Compound & Symmetry & Case & Method & Remark & Result \\
\hline
HInO2 & #31 & neutral point defect F_i, cell size N_atoms = 32 & GGA-PBEsol & - & total spin moment per cell 1 Bohr magnetons; maximum local spin moment 0.286 Bohr magnetons \\
willemite-II silicon nitride & #220 & neutral point defect N_i, cell size N_atoms = 28 & GGA-PBEsol & - & total spin moment per cell 1 Bohr magnetons; maximum local spin moment 0.322 Bohr magnetons \\
Ge3N4 & I-43d & neutral F interstitial, 28-atom cell & WC & - & total spin moment per cell 0.998 Bohr magnetons; maximum local spin moment 0.049 Bohr magnetons \\
FeAsCl & Pmn21 & neutral Cl vacancy, 24-atom cell & GGA-PBEsol & doubtful: the moment doesn't fit the electron count, so bands are partly filled on this k-mesh & total spin moment per cell 0.778 Bohr magnetons; maximum local spin moment 0.453 Bohr magnetons \\
CaZn5O6 & #156 & neutral point defect V_Zn (site 3 of 5), cell size N_atoms = 36 & HSEsol & doubtful & total spin moment per cell 2 Bohr magnetons \\
Cd2Zn3S5 & #8 & point defect Tl_Cd (site 1 of 2), 1 out of 6 & GGA-PBE & doubtful: the moment doesn't fit the electron count, so bands are partly filled on this k-mesh & total spin moment per cell 0.778 Bohr magnetons; maximum local spin moment 0.128 Bohr magnetons \\
Ga3Al5As4Sb4 & #156 & point defect Be_Al (site 4 of 5), dopant: Be, 20% & PBE0 & doubtful & total spin moment per cell 0.500 Bohr magnetons; maximum local spin moment 0.128 Bohr magnetons \\
Hf3SSe5 & #156 & point defect Br_Se (site 1 of 5), 1 out of 20 & PBE+D3(BJ) & doubtful & total spin moment per cell 0.244 Bohr magnetons; maximum local spin moment 0.025 Bohr magnetons \\
O3-sodium cobalt oxide & - & neutral point defect V_Co, cell size N_atoms = 28 & LDA+U & - & total spin moment per cell 3 Bohr magnetons; maximum local spin moment 0.347 Bohr magnetons \\
HfZrS2Se2 & P3m1 & As substituting for S (next to 3 Hf), under +2.4% of biaxial strain in the (0001) plane, 1 in 8 & r2SCAN+D3(BJ)-ATM & doubtful & total spin moment per cell 0.312 Bohr magnetons; maximum local spin moment 0.081 Bohr magnetons \\
GeSi9 & #8 & neutral point defect V_Si (site 1 of 9), cell size N_atoms = 30 & GGA-PBE & doubtful & total spin moment per cell 0.111 Bohr magnetons; maximum local spin moment 0.009 Bohr magnetons \\
Mg2Zn3O5 & #44 & point defect Ag_Mg, 1 out of 6 & r2SCAN+D3(BJ)-ATM & - & total spin moment per cell 1 Bohr magnetons; maximum local spin moment 0.312 Bohr magnetons \\
w-boron nitride & - & point defect S_N, 1 out of 36 & GGA-PBE & doubtful: the moment doesn't fit the electron count, so bands are partly filled on this k-mesh & total spin moment per cell 0.778 Bohr magnetons; maximum local spin moment 0.037 Bohr magnetons \\
GeSiO4 & #5 & point defect P_O (site 2 of 5), 1 out of 24 & GGA-PBEsol & - & total spin moment per cell 1 Bohr magnetons; maximum local spin moment 0.327 Bohr magnetons \\
InGa2AlO6 & #146 & neutral point defect V_Ga (site 2 of 2), cell size N_atoms = 40 & GGA-PBE & - & total spin moment per cell 3 Bohr magnetons; maximum local spin moment 0.406 Bohr magnetons \\
GeBiSb3Se7 & P3m1 & neutral Se-on-Sb antisite (site 3 of 3), 36-atom cell & rVV10 & doubtful: the moment doesn't fit the electron count, so bands are partly filled on this k-mesh & total spin moment per cell 0.538 Bohr magnetons; maximum local spin moment 0.052 Bohr magnetons \\